When tetragonal Si₃Ge(112) [diamond structure (110)] grown on rhombohedral BiAlO₃(112̄0) is calculated with r2SCAN+rVV10 with HSE06 band edges, the valence offset (film less substrate) is 3.07 eV and the conduction offset (film less substrate) is 0.218 eV.
When Fm-3m Au(111) on Fm-3m Li3Sb(100), fit 4 is calculated with r2SCAN+rVV10, the shortest distance across is 2.55 Å and the interface dipole is 2.57 eV.